Simulation summary

crystal & symmetry & theory & optical reflectivity R at 450 nm [%] & optical reflectivity R at 550 nm [%] & optical reflectivity R at 633 nm [%] & optical reflectivity R at 650 nm [%] \\
\hline
SrIrIn3 & Imma & DFT-r2SCAN & 49 & 47 & 52 & 52 \\